At the r2SCAN level, SrZn4Ga2 intermetallic (Cmmm) shows a free-carrier plasma energy without interband screening of 6.28 eV, a smallest principal Drude plasma energy ħω_p of 5.89 eV, a lowest-energy plasmon of 12.49 eV, a solar absorptance αs (opaque) of 33 %, a daylight transmittance of a 10 nm film of 14 % and a hyperbolic bandwidth of 0.00 eV.
At the r2SCAN level, Zr2As (zirconium arsenide) (P-62m) shows a free-carrier plasma energy without interband screening of 2.32 eV, a smallest principal Drude plasma energy ħω_p of 2.07 eV, a lowest-energy plasmon of 18.30 eV, a Q_LSP (−ε′/ε″) at 633 nm of 0.30, a solar absorptance αs (opaque) of 42 % and a daylight transmittance of a 10 nm film of 24 %.